Calculated properties

| Formula | Space group | Method | Density [g/cm³] | Mean distance to the nearest neighbour [Å] | Lattice constant a [Å] | Lattice constant b [Å] | Lattice constant c [Å] | Mean distance from the In site to its 8 nearest neighbours [Å] |
|---|---|---|---|---|---|---|---|---|
| In2PdClBr3 | Amm2 | DFT-r2SCAN | 4.362 | 2.654 | 4.272 | 10.23 | 10.64 | 3.380 |